First-principles data

Sc6NiGa5 in Cmmm was studied in r2SCAN+rVV10 (remark: doubtful: it includes the strain energy of another functional's geometry), where its ΔH_f equals -0.63 eV per atom.
K2N2Cl in C2/m, monoclinic was studied in PET-MAD-S 1.6 (machine-learned potential), where its ΔH_f equals -1.03 eV per atom.
GaIn2Mg6 in Immm, orthorhombic was studied in r2SCAN, where its ΔH_f equals -0.09 eV per atom.
Within HSE06, GaLa2Ag3O6 in C2/m, monoclinic is found to have a ΔH_f of -1.84 eV per atom.
Within PET-OMat-S (machine-learned potential), Fe2YBSi in I4mm, tetragonal is found to have a ΔH_f of -0.50 eV per atom.
Within WC, breyite (CaSiO3) in P-1 (remark: doubtful: it includes the strain energy of another functional's geometry) is found to have a ΔH_f of -3.10 eV per atom. Experiment gives CaSiO3 (P-1) a formation enthalpy of -1630 kJ/mol (wollastonite, 298 K, derived from reaction equilibria, phase equilibrium experiments).
Within SevenNet-l3i5 (machine-learned potential), Zn2CdS2Se in P6_3mc, hexagonal is found to have a ΔH_f of -0.71 eV per atom.
Within PBEsol, LuWO4 in C2/c is found to have a ΔH_f of -2.73 eV per atom.
ScPd2Ni in P4/mmm was studied in PBEsol, where its ΔH_f equals -0.69 eV per atom.
Pt3NiSi4 in Pm, monoclinic was studied in optB86b-vdW (remark: doubtful: it includes the strain energy of another functional's geometry), where its ΔH_f equals -0.61 eV per atom.
Within PBEsol, Bi2LaSb2 in Cmcm, orthorhombic is found to have a ΔH_f of -0.50 eV per atom.
Within r2SCAN, Rb3KCl8F4 in I4/mmm, tetragonal is found to have a ΔH_f of -1.54 eV per atom.